Calculated properties

PBE gives the (010) surface plane of CuSe₂ (copper diselenide) (Pnnm, no. 58) (12.5 Å film) a specific surface energy of 0.14 J/m².